| compound | space group | system | method | remark | result |
|---|---|---|---|---|---|
| Hf3Zr3NbN8 | R-3m, rhombohedral | - | DFT-PBEsol | - | length of lattice vector a 6.332 Å; c 15.56 Å |
| TaW6Al | P4/mmm, tetragonal | substitutional Si impurity at the Al site (Si(Al)), 1 out of 4 | r2SCAN+D3(BJ)-ATM | - | substitutional energy 0.07 eV |
| NpI3 | P63/m | - | DFT-r2SCAN | not the ground state | highest spin moment of any atom 3.915 Bohr magnetons |
| SbSeCl | - | substitutional S impurity at the Se site (S(Se)) in a sheet, 1 out of 10 | DFT-PBEsol | - | ionisation energy 6.00 eV |